Calculated properties

Within r2SCAN+rVV10, Cs$_{8}$Pb$_{7}$ZnO$_{12}$ (R3) is found to have an E$_{f}$ of -1.43 eV per atom.
Within r²SCAN, Sr$_{3}$O$_{2}$ (P4/mmm) is found to have an E$_{f}$ of -2.35 eV per atom.
Within HSEsol, PbMg$_{2}$O$_{4}$ (Imma) is found to have an E$_{f}$ of -1.97 eV per atom.
Re$_{3}$Al (Pm$\bar{3}$n) was studied in PBEsol, where its E$_{f}$ equals 0.07 eV per atom.
Rh2Sn6Ge (P-3m1) was studied in r²SCAN, where its E$_{f}$ equals -0.21 eV per atom.
Within r2SCAN+U, Gd2CrTiO6 (P21/c) is found to have an E$_{f}$ of -3.35 eV per atom.
Within r²SCAN, LaYb$_{2}$N$_{3}$ (P$\bar{3}$m1) is found to have an E$_{f}$ of -1.48 eV per atom.
AgInI$_{2}$ (I4/mcm) was studied in r²SCAN, where its E$_{f}$ equals -0.41 eV per atom.
PdO (Fm$\bar{3}$m) was studied in r²SCAN, where its E$_{f}$ equals -0.17 eV per atom. Experiment gives PdO (P42/mmc) a formation enthalpy of -27.37 kcal/mol (standard value).
LiCu$_{4}$AlO$_{8}$ (F$\bar{4}$3m) was studied in r2SCAN+U, where its E$_{f}$ equals -1.24 eV per atom.
Within r2SCAN+rVV10, CoGeNS$_{2}$ (C2/m) is found to have an E$_{f}$ of -0.33 eV per atom.
Mg$_{2}$Ti$_{2}$Se$_{5}$ (C2/c) was studied in r2SCAN+rVV10, where its E$_{f}$ equals -1.35 eV per atom.